According to PET-OMat-S (machine-learned potential), Be substituting for Si (Be_{Si}) (next to 4 Hf and 4 Si) in HfSi2 (C2/c) (substitution level 1/20) has a substitutional energy of 0.68 eV.

At the r²SCAN+rVV10 level, Ge substituting for Si (Ge_{Si}) in Nb5Si2P (Fmmm) (substitution level 1/8) shows a substitutional energy of 0.64 eV.

At the r²SCAN+rVV10+SOC level, Au substituting for Ag (Au_{Ag}) in TiMo5IrAg (Pmm2) (substitution level 1/4) shows a substitutional energy of -1.14 eV.

According to HSE06, a substitutional In dopant (In_{Ag}) in hcp Ag (substitution level 1/36) (remark: doubtful: it includes the strain energy of another functional's geometry) has a substitutional energy of -0.63 eV.

At the HSE06 level, Ge substituting for Ti (Ge_{Ti}) in Cr3Si-type Ti3Pt (substitution level 1/24) shows a substitutional energy of -0.33 eV.

At the PET-OMat-S (machine-learned potential) level, Ta substituting for vanadium (Ta_{V}) (site 2 of 3) in V3RuNi3Si5 (R3m) (substitution level 1/9) shows a substitutional energy of -0.03 eV.

At the vdW-DF-cx level, Pb substituting for Ag (Pb_{Ag}) in ordered Sr0.75Ca0.25Ag (P4/mmm) (substitution level 1/16) (remark: doubtful: it includes the strain energy of another functional's geometry) shows a substitutional energy of -0.86 eV.

At the LDA level, Fe substituting for Cr (Fe_{Cr}) (site 2 of 2) in MgCr4S8 (R-3m) (substitution level 1/8) (remark: doubtful: it includes the strain energy of another functional's geometry) shows a substitutional energy of 0.59 eV.

At the PBEsol level, Ge substituting for Zn in InGaZnO4 (R3m) (1 in 4) shows a substitutional energy of 1.72 eV.

At the r2SCAN level, Ca substituting for Mo (Ca_{Mo}) in Cr3Si-type Mo3Si (substitution level 1/24) shows a substitutional energy of 2.91 eV.

At the rVV10 level, Y substituting for Nb (Y_{Nb}) in 1T-NbSe2 (substitution level 1/9) shows a substitutional energy of -1.47 eV.

According to PET-OMat-S (machine-learned potential), In substituting for Ge (In_{Ge}) (5-fold site) in Y2TaPt4Ge3 (C222) (substitution level 1/9) has a substitutional energy of 0.93 eV.

At the r²SCAN+SOC level, P substituting for S (P_{S}) (next to 1 Nb and 2 Ta) in TaNb2WS8 (Pmm2) (substitution level 1/16) (remark: doubtful: it includes the strain energy of another functional's geometry) shows a substitutional energy of 2.16 eV.

According to PBEsol, P substituting for Si (P_{Si}) (site 8 of 10) in SnGeSi10 (Pmm2) (substitution level 1/20) has a substitutional energy of 0.04 eV.

At the r2SCAN level, Zn substituting for Al in Sc2Al (P63/mmc) (1 in 12) shows a substitutional energy of 0.27 eV.

According to r2SCAN, Si substituting for Bi (Si_{Bi}) in La3CoBi (R-3m) (substitution level 1/7) has a substitutional energy of 1.49 eV.

According to LDA, a substitutional Ru dopant (Ru_{Cr}) (12-fold site) in Cr (Pm-3n) (substitution level 1/32) (remark: doubtful: it includes the strain energy of another functional's geometry) has a substitutional energy of 0.04 eV.

According to LDA, I substituting for Se (I_{Se}) in 2H-TaSe2 (P63/mmc) (substitution level 1/16) (remark: doubtful: it includes the strain energy of another functional's geometry) has a substitutional energy of -0.30 eV.

According to HSE06, In substituting for Pd (In_{Pd}) in CaPt3PdB (P6/mmm) (substitution level 1/6) (remark: doubtful) has a substitutional energy of -1.40 eV.

At the HSE06 level, Hf substituting for Mo (next to 9 Ge) in TaMo3Ge7Si (Pm) (1 in 6) shows a substitutional energy of 0.27 eV.

According to HSE06, N substituting for O (N_{O}) (next to 2 Te) in Rb2TeO4 (I4/mmm) (substitution level 1/20) has a substitutional energy of 4.67 eV.

According to BEEF-vdW, Ge substituting for Co (Ge_{Co}) in B2 CoFe (substitution level 1/16) (remark: doubtful: it includes the strain energy of another functional's geometry) has a substitutional energy of 0.55 eV.

According to PBEsol, As substituting for Ge (As_{Ge}) in ordered Ge0.125Si0.875 (P2/c) (substitution level 1/4) has a substitutional energy of 0.37 eV.

According to LDA, Co substituting for Ni in NiRh2S4 (I41/amd) (1 in 4) (remark: doubtful: it includes the strain energy of another functional's geometry) has a substitutional energy of 0.04 eV.